DFT results

formula; system; method; remark; result
non-crystalline In-Ga oxide of metal composition In:Ga = 1:1; "Ga atom (bonded to 4 O; 2.75 Å from the defect) at interstitial H (charge +1; as a hydroxyl; nearest metals In at 2.7 Å, In at 2.7 Å, Ga at 2.8 Å, In at 2.8 Å and In at 2.9 Å)"; r2SCAN; "such values missed their lab check; a learned potential made the glass; includes a lasting rearrangement of the glass"; "quadrupole coupling C_Q of ⁷¹Ga 14.8 MHz; field-gradient asymmetry η 0.46"
amorphous Ga2O3; "Ga atom (bonded to 5 O; 2.92 Å from the defect) at interstitial H (charge -1; as H on metal; nearest metals Ga at 1.5 Å, Ga at 2.7 Å, Ga at 2.9 Å, Ga at 3.1 Å and Ga at 3.4 Å)"; r2SCAN; "such values missed their lab check; a learned potential made the glass; usually not the lowest form at this charge"; "quadrupole coupling C_Q of ⁷¹Ga 22.3 MHz; field-gradient asymmetry η 0.37"
amorphous InGaZnO4; "Ga atom (neighbours O at 1.85, 1.85 and 1.90 Å; H at 1.60 Å; nearest metal Zn at 3.05 Å; 1.6 Å from the defect) at an O vacancy holding one H (charge +1; as H on metal; the missing O was bonded to 1 Ga and 2 Zn; nearest metals Ga at 1.7 Å, Zn at 2.2 Å, Zn at 2.3 Å, Ga at 3.2 Å and Ga at 3.4 Å)"; HSE06 on r2SCAN geometries; "such values missed their lab check; a learned potential made the glass"; "quadrupole coupling C_Q of ⁷¹Ga -13.1 MHz; field-gradient asymmetry η 0.58"
non-crystalline In-Ga oxide of metal composition In:Ga = 1:5; "Ga atom (neighbours O at 1.86, 1.87, 1.89, 2.07 and 2.21 Å; nearest metal Ga at 2.72 Å; 3.47 Å from the defect) at interstitial H (charge +1; as a hydroxyl; nearest metals Ga at 2.3 Å, Ga at 2.6 Å, Ga at 2.6 Å, Ga at 2.7 Å and Ga at 2.9 Å)"; HSE06 on r2SCAN geometries; "such values missed their lab check; a learned potential made the glass"; "quadrupole coupling C_Q of ⁷¹Ga 25.6 MHz; field-gradient asymmetry η 0.75"
non-crystalline In–Ga–Zn oxide with [In]:[Ga]:[Zn] = 2:2:1; "Ga atom (bonded to 6 O; 3.81 Å from the defect) at interstitial H (charge -1; as H on metal; nearest metals Ga at 1.7 Å, Zn at 1.8 Å, Zn at 2.7 Å, Ga at 3.0 Å and Ga at 3.1 Å)"; HSE06 on r2SCAN geometries; "such values missed their lab check; a learned potential made the glass; usually not the lowest form at this charge"; quadrupole coupling C_Q of ⁷¹Ga -5.8 MHz
non-crystalline In–Ga–Zn oxide with [In]:[Ga]:[Zn] = 1:2:1; "Ga atom (bonded to 5 O; 3.87 Å from the defect) at an O vacancy holding one H (charge +1; as H on metal; the missing O was bonded to 1 In and 2 Ga; nearest metals Ga at 1.9 Å, In at 2.0 Å, Ga at 2.9 Å, In at 3.1 Å and Zn at 3.3 Å)"; r2SCAN; "such values missed their lab check; a learned potential made the glass; includes a lasting rearrangement of the glass"; "quadrupole coupling C_Q of ⁷¹Ga 23.4 MHz; field-gradient asymmetry η 0.07"
amorphous In-Ga-Zn oxide (In:Ga:Zn = 1:3:2); "Ga atom (bonded to 4 O; 3.40 Å from the defect) at an O vacancy holding one H (charge -1; as H on metal; the missing O was bonded to 2 Ga and 1 Zn; nearest metals Zn at 1.2 Å, Ga at 1.8 Å, Ga at 2.2 Å, Zn at 3.1 Å and Zn at 3.6 Å)"; HSE06 on r2SCAN geometries; "such values missed their lab check; a learned potential made the glass; metals trap two of the electrons, and in HSE06 such forms are almost never as stable as charge +1; includes a lasting rearrangement of the glass"; quadrupole coupling C_Q of ⁷¹Ga 12.1 MHz
non-crystalline In–Ga–Zn oxide with [In]:[Ga]:[Zn] = 2:1:1; Ga atom (bonded to 4 O at 1.83 to 1.89 Å), no defects, quench #5; LAK on r2SCAN geometries; "such values missed their lab check; a learned potential made the glass"; quadrupole coupling C_Q of ⁷¹Ga -16.8 MHz
non-crystalline In–Ga–Zn oxide with [In]:[Ga]:[Zn] = 3:2:1; Ga atom (bonded to 4 O at 1.79 to 1.90 Å) (the higher in coupling of 2 such), no defects, quench #1; LAK on r2SCAN geometries; "such values missed their lab check; a learned potential made the glass"; quadrupole coupling C_Q of ⁷¹Ga 16.9 MHz